CdAlAsSe [No. 160] by LDA → computed band gap 0.8 eV
Ti₃W₂ intermetallic [No. 166] by EAM (force field) → lowest optical-branch frequency at the BZ center (negative for an imaginary mode) 150.9 cm⁻¹
NaReCl₆ (sodium rhenium chloride) [No. 148] by r2SCAN → D_calc 3.191 g/cc, mean NN distance 2.389 angstrom, cell parameter along the c axis 6.974 angstrom, mean distance d_avg of the 12 nearest atoms from the Na site 3.476 angstrom
BaMgS2O8 [P-3m1] by PBEsol → volume per atom 14 Å³/atom
Cd₃Zn₃S₄Se₂ [No. 156] by PET-MAD-S 1.6 (machine-learned potential) → formation energy from the elements -0.9 eV atom⁻¹
Fe₆Ir₂RhAu₃ intermetallic [No. 12] by r2SCAN → formation energy from the elements 0.0 eV atom⁻¹
Ba₂ReH₇ (barium rhenium hydride) [No. 8], ε_biax = +0.8% in the (001) plane by vdW-DF3-opt2 → computed band gap 1.4 eV
ZrPdIn intermetallic [No. 194] by r2SCAN (remark: without LO-TO splitting) → top zone-centre optical mode 237 cm⁻¹